Simulation summary

Formula, Symmetry, Theory, Mean distance between the zirconium site and the 6 closest atoms [angstrom]
monoclinic ZrSnO4, P21/c, r2SCAN, 2.105
monoclinic Mg2ZrO4, C2/m, r2SCAN, 2.120
monoclinic Zr2GeSiO8, C2/m, r2SCAN, 2.079
monoclinic ZrNbCN, P21/m, r2SCAN, 2.296
monoclinic Zr2VCN2, Cm, PBEsol, 2.287
monoclinic Hf2ZrTe3H6, Cm, PBEsol, 2.131
monoclinic Mg2ZrTaN4, P2/m, r2SCAN, 2.217
K2Li2ZrSe4, C2/m, HSE06, 2.732